First-principles data

## GdPd3(111) in Pm-3m, 9.4 Å film
PBEsol results
remark: doubtful
D(E) averaged from about 0.2 eV below to about 0.2 eV above E_F: 0.437 states/eV per atom
spin polarization P close to the Fermi level: 5.44 %

## BaO3Ti in Pm, neutral O(i), under -1% of biaxial strain in the (001) plane, 30-atom cell, from the pure elements
MS2 results
remark: doubtful: it includes the strain energy of another functional's geometry
E_form: 1.8 eV

## AuKORb2 in P4/mmm
PBE results
remark: doubtful: it includes the strain energy of another functional's geometry
mixing enthalpy with respect to Pm-3m K3AuO and Pm-3m Rb3AuO: 1.469 meV/atom

## ordered Ge0.875Si0.125 in C2/m, Sb(Ge) (site 3 of 5), 3.57% Sb
PBEsol results
a: 11.37 angstrom
lattice parameter b: 8.082 angstrom
unit cell dimension c: 8.058 angstrom
average nearest-neighbor distance at the 4-coordinate dopant site: 2.644 angstrom
volume change per atom: 2.643 %

## CoNiCu in P3m1, neutral Co vacancy, 27-atom cell, from the pure elements
PBE results
E_form: 1.4 eV

## Fe4Ni(100) in C2/m, 5.7 Å film
revPBE results
magnetic moment per atom: 2.4 μB/atom

## inverse Heusler Mn2RuSi(110) in F-43m, 4.0 Å film
PBEsol results
γ_surf: 2.8 J m-2

## GaInSSe in R3m, 2D sheet, 4 layers
PBE0@PBE results
remark: doubtful
ionization energy: 6.2 eV

## FeCo2Ni in I-4m2, (100) surface, 7.0 Å film
WC results
magnetic moment per atom: 1.7 μB/atom

## Si2Sn(100) in I41/amd, 8.2 Å film, hydrogen-capped
HSEsol results
calculated minimum direct energy gap: 1.318 eV

## SbP2 in P21/m
PBE+D3(BJ) results
volume per atom: 20 Å^3/atom

## HfO8Ti2Zr in Pm
PBEsol results
calculated VBM–CBM gap: 2.8 eV